Compound	Symmetry	System	Functional	Result	expt.
FrHPo	Amm2	-	PBEsol	formation energy per atom -0.5 eV/atom	-
Co2NiAl	P4/mmm	Ga-for-Al substitution, 1 out of 8	PET-OMat-S (machine-learned potential)	energy of substitution 0.6 eV	-
(010)-oriented RuNi5Al6 surface	Cmmm	18.4 Å thick film	LDA	theoretical E_gap 0.0 eV	-
SrAl3Si	I4mm	Zn substituting for Si, 1 in 5	HSE06	density of states N(E) averaged over approximately EF ± 0.4 eV 0.273 states/eV per atom	-
(110)-oriented BaYAg2 surface	P4/mmm	8.0 Å thick film	LDA	theoretical E_gap 0.0 eV	-
CaGe2P2	R-3m	Sn-for-Ge substitution, 1 out of 14	r²SCAN+rVV10	density of states N(E) averaged over approximately EF ± 0.4 eV 0.101 states/eV per atom	-
VOF2	Imm2	sheet, 1 layer	HSE06+D3	mean nearest-neighbour distance 1.780 Å; distance between the outermost atomic planes 2.445 Å; length of lattice vector a 3.010 Å; cell parameter along the b axis 3.730 Å	-
reidite (ZrSiO4)	I41/a	Li substituting for Si, 1 in 4	PBEsol	theoretical width of the largest electronic gap close to EF 3.917 eV; theoretical ε(lowest unoccupied) − ε(highest occupied) 0.000 eV	undoped ZrSiO4 (amorphous): band gap 6.0 eV